We ran MACE-MPA-0 (machine-learned potential) on Zr5Al3 (I4/mcm) and found that its mean atomic volume is 20.6 Å³/atom.
We ran r2SCAN on YAu2Zn5 (Immm) and found that its longest Au–neighbour distance in the first coordination sphere is 2.689 angstrom.